DFT results

1. gas-phase dissociation GeH2(OMe)2 → GeH(OMe)2 + H: r2SCAN-D4//ωB97X-D3(BJ) (remark: not checked against measurements) bond cleavage energy at 0 K 3.33 eV
2. gas-phase dissociation W(SiMe3)F5 → WF5 + SiMe3: r2SCAN-D4//ωB97X-D3(BJ) (remark: not checked against measurements) bond cleavage energy at 0 K 2.03 eV
3. the gas-phase dissociation GaH2F → GaHF + H: PBE0-D3(BJ)//ωB97X-D3(BJ) (remark: not checked against measurements) bond cleavage energy at 0 K 3.19 eV
4. bond scission in a free GeCl3(OAc) molecule to form GeCl3 and OAc: r2SCAN-D4//ωB97X-D3(BJ) (remark: not checked against measurements) bond cleavage energy at 0 K 3.31 eV